Calculated properties

| Crystal | Case | Functional | Distance from the I atom to its nearest neighbour, Mo (charge 0) [Å] | Displacement of the I atom from the lattice site (charge 0) [Å] |
|---|---|---|---|---|
| α-MoTe2 | iodine incorporated on the tellurium sublattice (I_Te) | r2SCAN+rVV10 | 2.75 | 0.05 |